DFT results

formula, space group, case, theory, remark, d_min(Ta–N) at peak stress (neighbor pairs of the unstrained lattice) [angstrom], largest separation of initially neighbouring tantalum and nitrogen atoms at the highest stress reached [angstrom]
TaN, P-6m2, "WC-type structure, in shear on (11-20) along [0001], other stresses relaxed", r²SCAN, past the first instability in r2SCAN, 2.1, 2.55